clean Ir(111), surface Ir atom (bonded to 9 Ir, and to 2 C and Ir of the adsorbate; 0.3 Å above the adsorbate-free surface's top heavy atom) beside intact adsorbed (1,3-cyclohexadiene)(methylcyclopentadienyl)iridium, at a coverage of 0.98/nm²
functional: RPBE ΔSCF on r2SCAN+rVV10 geometries
remark: its lab check passed, but had no case like this; partly dissociated, with a bond stretched by over 18%
Ir 4f7/2 core-electron binding energy (CEBE) from E_F on a scale anchored to one measured line: 60.60 eV
Ir 4f7/2 core-level shift with respect to the substrate line: -0.21 eV